First-principles data

InGaZnO₄ in the amorphous phase, O atom (neighbours Zn at 1.94 Å (which has 4 O), Zn at 1.95 Å (4 O), Zn at 2.06 Å (5 O), In at 2.51 Å (6 O); 3.32 Å from the defect) at an O vacancy (charge 0; the missing O was bonded to 2 In and 2 Zn; nearest metals In at 1.7 Å, Zn at 1.8 Å, In at 2.4 Å, Ga at 3.0 Å and Zn at 3.5 Å), 1 eV broadening, energy scale calibrated to ZnO's measured peak by LAK with a full core hole on r²SCAN geometries (remark: not checked against measurements; a learned potential made the glass; includes a lasting rearrangement of the glass) → σ_peak (O K-edge absorption, 1st of 2 peaks) 0.85 Mb, O K-edge XANES peak height (absolute cross section, 2nd of 2 peaks) 0.99 Mb
amorphous In-Ga-Zn oxide (In:Ga:Zn = 3:1:2), O atom (of a hydroxyl; neighbours Zn at 2.07 Å (which has 4 O), In at 2.12 Å (5 O); H at 0.981 Å; 0.98 Å from the defect) at interstitial H (charge +1; as a hydroxyl; nearest metals Zn at 2.4 Å, In at 2.7 Å, In at 2.7 Å, In at 2.7 Å and Ga at 3.4 Å), 1 eV broadening, energy scale calibrated to ZnO's measured peak by LAK with a full core hole on r²SCAN geometries (remark: not checked against measurements; a learned potential made the glass) → σ_peak (O K-edge absorption, 1st of 3 peaks) 0.91 Mb, O K-edge XANES peak height (absolute cross section, 2nd of 3 peaks) 1.40 Mb, O K-edge NEXAFS cross section at the 3rd of 3 maxima 0.49 Mb